DFT results

When Zr$_{5}$Ni$_{2}$Pt (P$\bar{4}$m2) is calculated with r2SCAN, the mean density of states in a window of roughly ±0.4 eV centred on E$_{F}$ is 0.839 states/eV per atom. When a neutral Ag vacancy (V$_{\mathrm{Ag}}$) (next to 6 Ag and 6 Cu) in Ag$_{6}$Cu$_{5}$Al (Amm2) (36 atoms per supercell) is calculated with r2SCAN+D3(BJ), the mean density of states in a window of roughly ±0.4 eV centred on E$_{F}$ is 0.296 states/eV per atom.